{"compound": "the gas-phase reaction ZnCl(SMe) → ZnCl + SMe", "method": "CCSD(T)//PBE0-D3(BJ)", "remark": "not checked against measurements", "DH_298 (bond dissociation enthalpy) [kJ/mol]": 327.0}
{"compound": "the gas-phase reaction Ca(iPr-fmd)2 → Ca(iPr-fmd) + iPr-fmd", "system": "iPr-fmd: N,N'-diisopropylformamidinato", "method": "PBE0-D3(BJ)", "remark": "not checked against measurements", "DH_298 (bond dissociation enthalpy) [kJ/mol]": 427.8, "molar reaction entropy Δ_rS_m at 298 K and 1 bar [J/(mol K)]": 204}